First-principles data

A Ga atom (bonded to 4 O; 3.33 Å from the defect) at an O vacancy holding one H (charge +1; as H on metal; the missing O was bonded to 2 In and 1 Ga; nearest metals Ga at 1.9 Å, In at 2.0 Å, In at 2.4 Å, Ga at 3.3 Å and Zn at 3.4 Å) in a-InGaZnO4 obtained at a quenching rate of 3 K ps⁻¹ was studied in r²SCAN (remark: such values missed their lab check; a learned potential made the glass), where its ⁷¹Ga NMR quadrupolar coupling parameter C_Q equals -15.5 MHz and its quadrupolar asymmetry equals 0.62.